Calculated properties

* VTe2, two-dimensional structure: HSE06 hybrid DFT calculated electronic band gap 0.00 eV
* Fe2Co21B6 (Fm-3m): rSCAN V/N 9.6 Å3/atom